DFT results

DFT (PBE) gives the (100) surface of Ti2SiGe3 (space group C2) (6.5 Å film) a WF of 4.2 eV.